Calculations on an unsupported 12-cation-layer (001) slab cleaved from ferroelectric o-ZrO2 (Pca21) (without surface passivation, polar axis along [001], surfaces designated by the film's polarization as cut) with r²SCAN+rVV10 (remark: not checked against measurements; the film left that phase as it relaxed, and what it became depends on the search) yield a bond length averaged over cation layer 1 counting inward from the face toward which the polarization points of 2.082 Å, a bond length averaged over cation layer 2 counting inward from the face toward which the polarization points of 2.124 Å, a bond length averaged over cation layer 3 counting inward from the face toward which the polarization points of 2.129 Å, a bond length averaged over cation layer 4 counting inward from the face toward which the polarization points of 2.128 Å, a bond length averaged over cation layer 5 counting inward from the face toward which the polarization points of 2.128 Å and a bond length averaged over cation layer 6 counting inward from the face toward which the polarization points of 2.128 Å.
With r²SCAN+rVV10, we obtain for an isolated slab with 5 metal-atom layers built from bulk Fm-3m HfO2 in the (111) orientation (bare surfaces, constrained to its original symmetry) (remark: not checked against measurements; keeps its phase only while its symmetry is held) a mean nearest-neighbor cation–anion distance in cation layer 1 from the surface (two-face average) of 2.182 Å, a mean nearest-neighbor cation–anion distance in cation layer 2 from the surface (two-face average) of 2.178 Å and a mean nearest-neighbor cation–anion distance in cation layer 3 from the surface (two-face average) of 2.184 Å.
With r²SCAN+rVV10, we obtain for a t-Hf0.5Zr0.5O2 (101) slab in vacuum (P42/nmc, 5 cation layers) (indexed using lattice parameters 3.6, 3.6 and 5.2 Å, alternating planes of hafnium and zirconium, uptake of 4 H2O per 45 Å² cell on each face) (remark: not checked against measurements; it may have no barrier to the lower form; sensitive to the arrangement of H; only metastable) a mean nearest-neighbor cation–anion distance in cation layer 1 from the face with higher E_vac of 2.124 Å, a mean nearest-neighbor cation–anion distance in cation layer 2 from the face with higher E_vac of 2.145 Å, a mean nearest-neighbor cation–anion distance in cation layer 3 from the face with higher E_vac of 2.145 Å, a mean nearest-neighbor cation–anion distance in cation layer 4 from the face with higher E_vac of 2.145 Å and a mean nearest-neighbor cation–anion distance in cation layer 5 from the face with higher E_vac of 2.123 Å.
With r²SCAN+rVV10, we obtain for a free-standing (101) film of 4 cation layers cut from rutile (P42/mnm) TiO2 (bare) (remark: not checked against measurements) a mean nearest-neighbor cation–anion distance in cation layer 1 from the surface (two-face average) of 1.874 Å and a mean nearest-neighbor cation–anion distance in cation layer 2 from the surface (two-face average) of 1.940 Å.